Computed values

Compound & System & Functional & Remark & Result \\
\hline
non-crystalline SiO$_{2}$ with 4.1 surface OH groups per square nanometer & HfCl4 adsorbed on a full inhibitor layer of tris(dimethylamino)(methyl)silane (bound by SiMe(NMe2)3 + H* → SiC5H15N2* + C2H7N; 1.4 per nm²), less one molecule per cell,, in-plane cell area 1.45 nm² & ωB97M-V//r2SCAN+rVV10 & not checked against measurements; one patch of a glass that a learned potential made; the slab has a lower form & molecular adsorption energy (negative if bound) -1.58 eV \\
wurtzite AlN with O on 6.25% of the anion sites and compensating vacancies on 2.08% of the cation sites & (0001) film at 0% biaxial strain, Al47N45O3 cell & HSE06 on r2SCAN+rVV10 geometries & this method missed its lab check & theoretical electronic band gap (counting any defect levels) 4.6 eV \\
polar Pca2₁ phase of Hf$_{0.5}$Zr$_{0.5}$O$_{2}$ with 12.5 cat.% Sc and 12.5 cat.% Nb & zero stress, single Hf$_{12}$Zr$_{12}$Sc$_{4}$Nb$_{4}$O$_{64}$ SQS, homogeneous polarization switching via Pbcm, O ions crossing the cation planes & PBEsol & not checked against measurements & energy barrier to polarisation reversal, ΔE$_{b}$ 133.9 meV per formula unit; energy of the switched state referenced to the as-built state, dopants staying on the same sites 1.2 meV per formula unit; P$_{sp}$ (half the switching charge along c) 66.9 μC/cm2 \\
D022 Al$_{3}$Ta & D0_22 structure & r2SCAN+SOC + Boltzmann transport & the same calculation in r2SCAN missed its lab check & electron mean free path in the a direction at 295 K, as the ρλ product over the electron-phonon resistivity 27.4 nm; phonon-limited electron mean free path at 295 K along the c axis, calculated as ρλ divided by the phonon-limited resistivity 16.7 nm; λ$_{e}$ along a (current-weighted, T = 295 K) 38.3 nm; c-axis electron mean free path at 295 K (current-weighted average) 24.6 nm \\
near-interface Mg_In plus H in an a-HfO$_{2}$/a-In$_{2}$O$_{3}$ stack & depth in a-In$_{2}$O$_{3}$ = 3.0 Å, relative to interface 1 & HSE06 & one site in one model; includes a wider rearrangement of the stack; not checked against measurements & energy released on binding a free H atom, with the defect in charge state +1 both before and after 4.28 eV \\
HI* → H* + I* on Mo(111) & - & rev-vdW-DF2 & - & breaking I-H bond distance at the TS 1.80 Å; modulus of the imaginary harmonic frequency of the transition structure on a rigid slab 525 cm⁻¹; net Bader charge of the adsorbate at the transition state -0.20 e; zero-point energy correction to the forward activation energy -0.05 eV \\
free-standing Al$_{2}$O$_{3}$(001) (θ parent phase, C2/m, thickness of 6 cation layers) & 11.8 × 2.9 × 5.6 Å cell setting, 2×1 lateral supercell, uptake of 2 H$_{2}$O per 34 Å² of each surface & PBEsol on r2SCAN+rVV10 geometries & the same calculation in r2SCAN+rVV10 missed its lab check & surface energy (mean of both faces, relative to the crystal and free H2O at 0 K) -0.2 J/m²; binding energy per adsorbed H$_{2}$O relative to the pristine film (negative for favorable binding) -2.775 eV \\
hydroxylated β-Ga2O3(010), with 5.8 terminal OH and 5.8 bridging OH per nm² & reaction O-GaMe2* + N2O → O-GaMe(OMe)* + N2 (oxidant's insertion; following O-H* + GaMe3 → O-GaMe2* + CH4; the grafted Ga is bonded to one O and one OH of the surface), 1.37 nm² cell & ωB97M-V//r2SCAN+rVV10 & not checked against measurements & E$_{a}$ from the adsorbed state 2.42 eV; apparent activation energy (TS relative to the separated reactants) 2.01 eV; reverse barrier from the adsorbed products 5.57 eV; max(E$_{j}$ − E$_{i}$) over all states i and later states j of the reaction path, including the desorbed state 2.42 eV \\